PBEsol run on CuPt-ordered In2PAs in R3m finished: lattice parameter a = 4.230 Å, cell length c = 20.75 Å, volumetric mass density = 5.199 g cm⁻³, ⟨d_NN⟩ = 2.570 Å, average nearest-neighbor distance around P (CN = 4) = 2.567 Å
PBEsol run on cubic AlN in F-43m, no. 216, phosphorus dopant on a nitrogen site, 1-in-27 replacement finished: lattice parameter a = 4.418 Å, mean dopant-site bond length (CN = 4) = 2.175 Å, volumetric strain based on volume per atom = 2.806 %
PBEsol run on rhombohedral Ti7CN6 in R-3m, no. 166 finished: lattice parameter a = 2.982 Å, cell length c = 51.12 Å
PBE+D3(BJ) run on Ga2SeS in P-6m2, Cd substituting for Ga (next to 1 Ga and 3 Se), 1 in 16 finished: lattice parameter a = 3.727 Å, cell length c = 15.33 Å, mean dopant-site bond length (CN = 4) = 2.574 Å, volumetric strain based on volume per atom = -0.276 %
PBE run on hexagonal Zn2Mn3O8 in P63mc, no. 186 finished: lattice parameter a = 5.801 Å, cell length c = 9.404 Å
PBE run on monoclinic TiNbGe4 in C2, no. 5, hafnium dopant on a titanium site, 1-in-5 replacement finished: lattice parameter a = 3.728 Å, b-axis length = 14.45 Å, cell length c = 3.758 Å, mean dopant-site bond length (CN = 10) = 2.846 Å, volumetric strain based on volume per atom = 1.102 %
PBE run on HfTaSe4, sheet finished: lattice parameter a = 3.619 Å, b-axis length = 6.295 Å, ⟨d_NN⟩ = 2.630 Å, thickness t measured between outermost atomic centres = 3.258 Å, average nearest-neighbor distance around Ta (CN = 6) = 2.624 Å
PBEsol run on monoclinic Ga4Al2P5As in Cm, no. 8, tin dopant on a gallium site (site 1 of 4), 25% Sn doping finished: lattice parameter a = 14.52 Å, b-axis length = 3.920 Å, cell length c = 9.445 Å, mean dopant-site bond length (CN = 4) = 2.571 Å, volumetric strain based on volume per atom = 5.088 %
PBEsol run on tetragonal HgZnTe2 in P-4m2, no. 115 finished: lattice parameter a = 4.439 Å, cell length c = 6.314 Å
PBE run on CaRh2 in Fd-3m, Ni substituting for Rh, 1 in 16 finished: lattice parameter a = 7.541 Å, mean dopant-site bond length (CN = 6) = 2.627 Å, volumetric strain based on volume per atom = -0.871 %
PBEsol run on tetragonal LaRu2P2 in I4/mmm, no. 139, copper dopant on a ruthenium site, 1-in-10 replacement finished: lattice parameter a = 3.959 Å, cell length c = 10.92 Å, mean dopant-site bond length (CN = 4) = 2.372 Å, volumetric strain based on volume per atom = 0.259 %
PBEsol run on Al3P2Sb in Imm2 finished: lattice parameter a = 4.022 Å, b-axis length = 12.07 Å, cell length c = 5.693 Å, volumetric mass density = 3.179 g cm⁻³, ⟨d_NN⟩ = 2.414 Å, average nearest-neighbor distance around Sb (CN = 4) = 2.630 Å